{"compound": "Cs2PuI6", "space_group": "Fm-3m, no. 225", "method": "r2SCAN+rVV10", "first-neighbor distance r(Pu–I) [angstrom]": 2.98, "first-neighbor distance r(Cs–I) [angstrom]": 4.16}
{"compound": "Cu3OsCl8", "space_group": "C222", "method": "r²SCAN", "first-neighbor distance r(Cu–Cl) [angstrom]": 2.27, "first-neighbor distance r(Os–Cl) [angstrom]": 2.34}
{"compound": "C8H15Cl3N2O4", "space_group": "P21, no. 4", "method": "r2SCAN+rVV10", "first-neighbor distance r(H–N) [angstrom]": 1.03, "first-neighbor distance r(C–H) [angstrom]": 1.09, "first-neighbor distance r(C–O) [angstrom]": 1.24, "nearest-neighbour C–C distance [angstrom]": 1.51, "first-neighbor distance r(C–Cl) [angstrom]": 1.78}
{"compound": "Ti5H6", "space_group": "Immm, no. 71", "method": "r²SCAN", "first-neighbor distance r(Ti–H) [angstrom]": 1.86}
{"compound": "Tl2ReBr6", "space_group": "P-1", "method": "r2SCAN+rVV10", "first-neighbor distance r(Re–Br) [angstrom]": 2.51, "first-neighbor distance r(Tl–Br) [angstrom]": 3.35}
{"compound": "Ba2PdSn2", "space_group": "C2/m, no. 12", "method": "r²SCAN", "first-neighbor distance r(Pd–Sn) [angstrom]": 2.72, "first-neighbor distance r(Ba–Pd) [angstrom]": 3.38, "first-neighbor distance r(Ba–Sn) [angstrom]": 3.48}
{"compound": "C34H24F6MnN4O8", "space_group": "P-1, no. 2", "method": "r2SCAN+rVV10", "first-neighbor distance r(H–O) [angstrom]": 0.98, "first-neighbor distance r(H–C) [angstrom]": 1.08, "first-neighbor distance r(C–O) [angstrom]": 1.26, "first-neighbor distance r(C–F) [angstrom]": 1.34, "first-neighbor distance r(N–C) [angstrom]": 1.34, "nearest-neighbour C–C distance [angstrom]": 1.38}
{"compound": "CaLa2Cu9", "space_group": "R-3m", "method": "r²SCAN", "nearest-neighbour Cu–Cu distance [angstrom]": 2.47, "first-neighbor distance r(Ca–Cu) [angstrom]": 3.00, "first-neighbor distance r(La–Cu) [angstrom]": 3.06}